Simulation summary

Zr6Tl2H [Fm-3m] by r²SCAN => interband contribution to ε_2 at 0.5 eV 72, interband contribution to ε_2 at 0.75 eV 61, interband contribution to ε_2 at 1 eV 47, interband contribution to ε_2 at 1.25 eV 37, interband contribution to ε_2 at 1.5 eV 30, interband contribution to ε_2 at 2 eV 20
ScZrNiCu [Amm2] by r²SCAN => interband contribution to ε_2 at 3 eV 13, interband contribution to ε_2 at 5 eV 7.5
Ba2Al2Ge2P [C2/m] by r²SCAN => interband contribution to ε_2 at 3 eV 14, interband contribution to ε_2 at 5 eV 9.3
Mg3Ag4 [R-3] by r²SCAN => interband contribution to ε_2 at 0.5 eV 38, interband contribution to ε_2 at 0.75 eV 18, interband contribution to ε_2 at 1 eV 7.0, interband contribution to ε_2 at 1.25 eV 4.1, interband contribution to ε_2 at 1.5 eV 4.2, interband contribution to ε_2 at 2 eV 7.2
Mg7Ag [Fm-3m] by r²SCAN => interband contribution to ε_2 at 3 eV 2.3, interband contribution to ε_2 at 5 eV 0.66
La2Ir5Ga2 [R-3m] by r²SCAN => interband contribution to ε_2 at 3 eV 12, interband contribution to ε_2 at 5 eV 7.7
Ca4AgGa [P4/mmm] by r²SCAN => interband contribution to ε_2 at 3 eV 2.7, interband contribution to ε_2 at 5 eV 3.4
η-Cu2In [P63/mmc] by r²SCAN => interband contribution to ε_2 at 3 eV 11, interband contribution to ε_2 at 5 eV 6.1
La3Rh3Zn [Cmcm] by r²SCAN => interband contribution to ε_2 at 3 eV 16, interband contribution to ε_2 at 5 eV 7.5
Y3Rh4Zn [P4/mmm] by r²SCAN => interband contribution to ε_2 at 3 eV 8.9, interband contribution to ε_2 at 5 eV 10
Ca3Ga2GeSi [Imm2] by r²SCAN => interband contribution to ε_2 at 0.5 eV 5.9, interband contribution to ε_2 at 0.75 eV 5.1, interband contribution to ε_2 at 1 eV 12, interband contribution to ε_2 at 1.25 eV 13, interband contribution to ε_2 at 1.5 eV 7.4, interband contribution to ε_2 at 2 eV 13
ordered Y2Te2.5Se0.5 [C2/m] by r2SCAN+rVV10 => interband contribution to ε_2 at 0.5 eV 0.14, interband contribution to ε_2 at 0.75 eV 0.13, interband contribution to ε_2 at 1 eV 0.08, interband contribution to ε_2 at 1.25 eV 0.09, interband contribution to ε_2 at 1.5 eV 0.12, interband contribution to ε_2 at 2 eV 4.9
ordered MgGa0.5Al1.5 [R-3m] by r²SCAN => interband contribution to ε_2 at 3 eV 8.9, interband contribution to ε_2 at 5 eV 1.9
Nb3Co4Ga2 [P-3m1] by r²SCAN => interband contribution to ε_2 at 3 eV 28, interband contribution to ε_2 at 5 eV 11
V2Ru5P [Pbam] by r²SCAN => interband contribution to ε_2 at 0.5 eV 31, interband contribution to ε_2 at 0.75 eV 47, interband contribution to ε_2 at 1 eV 44, interband contribution to ε_2 at 1.25 eV 46, interband contribution to ε_2 at 1.5 eV 55, interband contribution to ε_2 at 2 eV 47
Y2Pt5Cu5 [Pmmm] by r²SCAN => interband contribution to ε_2 at 0.5 eV 55, interband contribution to ε_2 at 0.75 eV 55, interband contribution to ε_2 at 1 eV 40, interband contribution to ε_2 at 1.25 eV 33, interband contribution to ε_2 at 1.5 eV 28, interband contribution to ε_2 at 2 eV 25
Zr2PdZn6 [P-3m1] by r²SCAN => interband contribution to ε_2 at 0.5 eV 103, interband contribution to ε_2 at 0.75 eV 79, interband contribution to ε_2 at 1 eV 47, interband contribution to ε_2 at 1.25 eV 30, interband contribution to ε_2 at 1.5 eV 23, interband contribution to ε_2 at 2 eV 16
Sc2Ir5ZnSi2 [P4/mbm] by r²SCAN => interband contribution to ε_2 at 3 eV 14, interband contribution to ε_2 at 5 eV 10
YMgPd4Ga2 [R-3m] by r²SCAN => interband contribution to ε_2 at 0.5 eV 51, interband contribution to ε_2 at 0.75 eV 28, interband contribution to ε_2 at 1 eV 17, interband contribution to ε_2 at 1.25 eV 17, interband contribution to ε_2 at 1.5 eV 13, interband contribution to ε_2 at 2 eV 6.2
Rh2GaAl8 [C2/m] by r²SCAN => interband contribution to ε_2 at 0.5 eV 48, interband contribution to ε_2 at 0.75 eV 41, interband contribution to ε_2 at 1 eV 37, interband contribution to ε_2 at 1.25 eV 32, interband contribution to ε_2 at 1.5 eV 30, interband contribution to ε_2 at 2 eV 34
Mn3Rh [Immm] by r²SCAN => interband contribution to ε_2 at 3 eV 19, interband contribution to ε_2 at 5 eV 8.0
Ti8Al4C3O [P-3m1] by r²SCAN => interband contribution to ε_2 at 0.5 eV 43, interband contribution to ε_2 at 0.75 eV 36, interband contribution to ε_2 at 1 eV 29, interband contribution to ε_2 at 1.25 eV 25, interband contribution to ε_2 at 1.5 eV 19, interband contribution to ε_2 at 2 eV 17
YAg3In2 [C2/m] by r²SCAN => interband contribution to ε_2 at 0.5 eV 71, interband contribution to ε_2 at 0.75 eV 55, interband contribution to ε_2 at 1 eV 46, interband contribution to ε_2 at 1.25 eV 33, interband contribution to ε_2 at 1.5 eV 29, interband contribution to ε_2 at 2 eV 17
Ag4AsSe5 [I4] by r²SCAN => interband contribution to ε_2 at 0.5 eV 106, interband contribution to ε_2 at 0.75 eV 37, interband contribution to ε_2 at 1 eV 16, interband contribution to ε_2 at 1.25 eV 8.5, interband contribution to ε_2 at 1.5 eV 6.3, interband contribution to ε_2 at 2 eV 5.3